DFT results

Formula  System  Functional  Remark  Dissociation energy at 0 K [eV]
gas-phase dissociation MeNH2⁺ → NHMe⁺ (rearranged) + H  parent molecule: methylamine  ωB97M-V//ωB97X-D3(BJ)  not checked against measurements  1.21
gas-phase dissociation Sn(tBu)(NMe2)⁺ → Sn(NMe2) + tBu⁺  -  ωB97M-V//ωB97X-D3(BJ)  not checked against measurements  1.52
gas-phase dissociation Al(OSiH3)⁺ → Al + SiH3O⁺ (rearranged)  -  ωB97M-V//ωB97X-D3(BJ)  not checked against measurements  3.10
the gas-phase dissociation ZnMe2(SMe2)⁺ → ZnMe(SMe2)⁺ + CH3  -  ωB97M-V//ωB97X-D3(BJ)  not checked against measurements  0.40
C₂F₅ elimination from gaseous C₆F₁₂O⁺ yielding (CF₃)₂CFCO⁺  parent molecule: perfluoro(2-methyl-3-pentanone)  ωB97M-V//ωB97X-D3(BJ)  not checked against measurements  0.71
gas-phase dissociation ZnMe(OSiMe3)⁺ → ZnMe⁺ + OSiMe3  -  ωB97M-V//ωB97X-D3(BJ)  not checked against measurements  3.10
gas-phase dissociation In(C5Me5)Me2⁻ (rearranged) → In(C5Me5)Me⁻ (rearranged) + CH3  -  ωB97M-V//ωB97X-D3(BJ)  not checked against measurements; a structure keeps a stray imaginary mode  1.32
unimolecular decomposition GeF₂(NH₂)₂⁻ → F + GeF(NH₂)₂⁻ in vacuum  -  ωB97M-V//ωB97X-D3(BJ)  not checked against measurements  3.53
gas-phase dissociation Ta(O)H(OiPr)2⁺ (rearranged) → TaO(OiPr)2 + H⁺  -  ωB97M-V//ωB97X-D3(BJ)  not checked against measurements  9.74
formation of the H⁺ fragment ion from gaseous GaH₃(AsH₃)⁺ by neutral loss of GaH₂(AsH₃)  -  ωB97M-V//ωB97X-D3(BJ)  not checked against measurements  7.69
CoCl₂ + H⁺ dissociation channel of the isolated, rearranged CoHCl₂⁺ ion  -  ωB97M-V//ωB97X-D3(BJ)  not checked against measurements  6.45
unimolecular dissociation pathway Hf(GeH₃)Cl₃⁻ → GeH₃⁻ + HfCl₃ in vacuum  -  ωB97M-V//ωB97X-D3(BJ)  not checked against measurements  2.41
the gas-phase dissociation Mo(NtBu)F⁺ → Mo(NtBu) + F⁺  -  ωB97M-V//ωB97X-D3(BJ)  not checked against measurements; a ground state's spin is unsure  16.16
unimolecular decomposition Si₃Cl₈⁻ → Cl + SiCl₃SiCl₂SiCl₂⁻ in vacuum  parent molecule: octachlorotrisilane  ωB97M-V//ωB97X-D3(BJ)  not checked against measurements  2.82
gas-phase dissociation Ca(allyl)2⁺ → Ca(allyl) + allyl⁺  -  ωB97M-V//ωB97X-D3(BJ)  not checked against measurements  3.85
the gas-phase dissociation RhO(OH)⁺ → Rh(OH)⁺ + O  -  ωB97M-V//ωB97X-D3(BJ)  not checked against measurements; unsure, as CCSD(T) disagrees; a ground state's spin is unsure  2.87
gas-phase reaction AlH₂(OH₂)⁻ (weakly bound complex) → AlH(OH₂) + H⁻  -  ωB97M-V//ωB97X-D3(BJ)  not checked against measurements; a structure keeps a stray imaginary mode  2.39
the gas-phase dissociation IrHCl2⁺ → IrHCl⁺ + Cl  -  ωB97M-V//ωB97X-D3(BJ)  not checked against measurements  3.01
the gas-phase dissociation In(allyl)Me⁻ → In(allyl)⁻ + CH3  -  ωB97M-V//ωB97X-D3(BJ)  not checked against measurements; a structure keeps a stray imaginary mode  2.31
reaction ZrH⁻(g) → Zr(g) + H⁻(g)  -  ωB97M-V//ωB97X-D3(BJ)  not checked against measurements; an atom's spin-orbit lowering may be too small  2.50
gas-phase dissociation V(vinyl)Cl3⁻ → VCl3 + C2H3⁻  -  ωB97M-V//ωB97X-D3(BJ)  not checked against measurements; unsure, as CCSD(T) disagrees  4.91
gas-phase dissociation MoO2Cl(NEt2)⁺ → MoO2Cl⁺ + NEt2  -  ωB97M-V//ωB97X-D3(BJ)  not checked against measurements; the ion is at best metastable  4.18
the gas-phase dissociation SiH2Et⁺ → SiH2⁺ + C2H5  -  ωB97M-V//ωB97X-D3(BJ)  not checked against measurements  4.60
HfClBr⁺ → HfCl⁺ + Br (gas phase)  -  ωB97M-V//ωB97X-D3(BJ)  not checked against measurements; spin-contaminated  3.85